DFT results

With r²SCAN, we obtain for an O atom (bonded to 2 Ga and 1 Zn; 2.72 Å from the defect) at an O vacancy (charge 0; the missing O was bonded to 1 In, 2 Ga and 1 Zn; nearest metals Ga at 1.7 Å, Zn at 1.8 Å, In at 2.4 Å, Ga at 2.5 Å and Ga at 3.4 Å) in low-density non-crystalline InGaZnO4 (mass density 5.53 g/cm³) (remark: not checked against measurements; a learned potential made the glass; with the core hole its sign may differ) an initial-state O 1s binding-energy shift (relative to its element's mean in the defect-free film) of 0.15 eV and an initial-state O 1s binding-energy shift (relative to the same atom without the defect) of 0.15 eV.